Computed values

Crystal; Space group; Case; Method; Remark; Result
KRb3Cl4F4; Amm2; -; PET-MAD-S 1.6 (machine-learned potential); -; volume 24 Å³ per atom
C2N4NbZr5; P-6m2, No. 187; -; r2SCAN+SOC; -; calculated band gap 0.0 eV
GeLi2Se3; Imm2, No. 44; under biaxial strain of -1% in the (001) plane; PBEsol; -; "energy relative to the unstrained cell 0.633 meV/atom; mean in-plane stress, positive in tension -0.443 GPa"
GeMg2O6Sn; C2/m, No. 12; -; r2SCAN; without LO-TO splitting; top optical phonon 715 cm⁻¹
Au2AgAl; P4/mmm; -; r2SCAN; -; resistivity times mean free path, ρλ (along c) 12.88 10⁻¹⁶ Ω m²
In4BiSb3; I4mm; at 1 GPa; PBEsol; -; volume 27 Å³ per atom
nine-layer rhombohedral barium ruthenate; -; uniaxial strain ∥ [0001]: +0.8%; SOGGA11; -; "density of states within about 0.4 eV of the Fermi level 0.586 states/eV per atom; energy relative to the unstrained cell 0.385 meV/atom; uniaxial stress, positive in tension 1.568 GPa"
CdS2Sn; P-3m1, No. 164; -; PET-MAD-S 1.6 (machine-learned potential); -; "elastic constant C44 24.58 GPa; Poisson's ratio (Hill average) 0.325; longitudinal speed of sound in a polycrystal 4.236 km/s; transverse speed of sound in a polycrystal 2.156 km/s; elastic Debye temperature 254.3 K"